First-principles data

Calculations on FePtNi$_4$ [C2/m, monoclinic] with BEEF-vdW yield a magnetization M of 0.94 μB/atom. With PBEsol, we obtain for Sc$_2$Mn$_4$SiGeC$_2$ [Amm2, orthorhombic] a magnetization M of 0.44 μB/atom. Calculations on Al2PoTe2 [Imm2] with HSE06 yield a cell volume per atom of 33.4 Å³ per atom. With HSE06, we obtain for LuGaO3 [Imma] (remark: doubtful) a hole conductivity effective mass (directional harmonic mean) of 1.147 m0. With PBEsol, we obtain for FeCo5Ga6 [Immm] a formation energy from the elements of -0.30 eV per atom. Calculations on Rb3RhO4 [I4/mmm] with r2SCAN yield a formation energy from the elements of -1.24 eV per atom. Calculations on Zr$_2$NiS$_4$ [Cm, monoclinic] (uniaxially strained by -3% along [010]) with r2SCAN yield a strain energy of 8.937 meV atom⁻¹ and a uniaxial normal stress (compression negative) of -4.860 GPa. Calculations on C$_4$H$_{10}$N$_2$O$_4$ [P2$_1$2$_1$2$_1$, orthorhombic] (pressurized to 8 GPa) with HSE06+D3(BJ) yield a lowest optical phonon frequency at Γ (imaginary shown as negative) of 52.41 cm⁻¹.